P on Si's site next to Ti on Si's site in 4H-SiC (P63mc) (4H polytype, charge 0, C1 symmetry, atom: the defect's P, with 4 C as neighbours) was studied in r²SCAN, where its ωE (stiffest axis, all other atoms clamped) equals 536 cm⁻¹, its middle principal Einstein frequency of the atom with the rest of the lattice held fixed equals 503 cm⁻¹ and its lowest principal Einstein frequency of the atom with the rest of the lattice held fixed equals 498 cm⁻¹.